We ran DFT-r2SCAN on YMgFe [C2/m] and found that its ΔE_f is 0.1 eV per atom. When LiMoO₄Si [Cmcm] is calculated with DFT-HSE06, the calculated band gap is 3.3 eV. We ran DFT-r2SCAN on PtZn₂ [Pnma] and found that its 5d-projected local density of states at the Fermi level per eV per platinum atom is 0.17 and its 3d-projected local density of states at the Fermi level per eV per zinc atom is 0.006. We ran r²SCAN+rVV10 shifted to the HSE06 gap on BH₈N [Pma2] and found that its direct-transition absorption onset at α = 1 × 10⁴ cm⁻¹ is 7.49 eV, its calculated offset of the absorption onset above the band gap is 0.53 eV, its direct-transition absorption onset at α = 10 × 10⁴ cm⁻¹ is 7.88 eV, its optical absorption coefficient for vertical transitions at a wavelength of 589 nm is 0.00 per μm and its maximum theoretical PV efficiency for a 0.5-micrometer-thick absorber (direct absorption only) is 0.0 %. When Rh₅SbY₂Zn₂ [P4/mbm] is calculated with DFT-r2SCAN, the ρλ figure of merit along the worst transport axis is 31.3 ×10⁻¹⁶ Ω m². We ran r²SCAN+rVV10 on Br₁₂Ca₃Cs₄Tl [Im3̄m] and found that its E(VB) − E(VB−1) in the spin channel of the valence-band maximum is 1.20 eV. We ran r²SCAN+rVV10 on 1T-VS2 [P-3m1] and found that its ω_p is 0.58 eV, its root mean square (RMS) electron velocity on the Fermi surface is 1.72 ×10⁵ m/s, its figure of merit ρ_0λ is 340 ×10⁻¹⁶ Ω m², its ħω_p,min is 0.29 eV, its largest principal plasma frequency is 0.68 eV and its resistivity × MFP along the best axis is 257 ×10⁻¹⁶ Ω m². When Cl₅MnRbZn [C2/c] is calculated with r²SCAN+U+rVV10, the nearest-neighbour Zn–Cl distance is 2.26 Å, the nearest-neighbour Mn–Cl distance is 2.42 Å and the nearest-neighbour Rb–Cl distance is 3.17 Å. When Na₃Pm₂Se₆Y [C2/m] is calculated with r²SCAN+rVV10, the nearest-neighbour Y–Se distance is 2.87 Å, the nearest-neighbour Pm–Se distance is 2.93 Å and the nearest-neighbour Na–Se distance is 3.00 Å. We ran r²SCAN+U on Cd₂CrGa₃O₈ [R3̄m] and found that its ΔE_f is -2.0 eV per atom. When Rh₂Si₂Y₃ [Pbcm] is calculated with DFT-r2SCAN, the V_zz at the Rh nucleus is 13.3 ×10²¹ V/m² and the η_Q(Rh) is 0.30. We ran DFT-r2SCAN on AuCo₂Ti [P4/mmm] and found that its ω_p is 3.47 eV, its root mean square (RMS) electron velocity on the Fermi surface is 4.10 ×10⁵ m/s, its figure of merit ρ_0λ is 18.9 ×10⁻¹⁶ Ω m², its ħω_p,min is 3.24 eV, its largest principal plasma frequency is 3.59 eV and its resistivity × MFP along the best axis is 17.5 ×10⁻¹⁶ Ω m². We ran r²SCAN+rVV10 on La₂MnSb₄ [P4̄m2] and found that its ΔE_f is -0.9 eV per atom. When H₂O₁₂PuS₃ [P1̄] is calculated with r²SCAN+U, the Pu 6d orbital occupancy per atom is 1.4, the occupied Pu 6d band centre relative to the VBM is -5.29 eV, the Pu 5f orbital occupancy per atom is 4.6, the occupied Pu 5f band centre relative to the VBM is -2.00 eV, the H 1s orbital occupancy per atom is 0.4 and the occupied H 1s band centre relative to the VBM is -8.43 eV. We ran r²SCAN+rVV10 on AsCl₆CuFr₂ [Fm3̄m] and found that its Cu 3d orbital occupancy per atom is 9.8, its occupied Cu 3d band centre relative to the VBM is -1.19 eV, its As 4s orbital occupancy per atom is 2.0, its occupied As 4s band centre relative to the VBM is -10.63 eV, its As 4p orbital occupancy per atom is 2.3 and its Cl 3p orbital occupancy per atom is 5.5. We ran DFT-r2SCAN on La₃Sn₁₂Y [P4/mmm] and found that its imaginary part of the interband dielectric function at 3 eV is 12 and its imaginary part of the interband dielectric function at 5 eV is 6.7.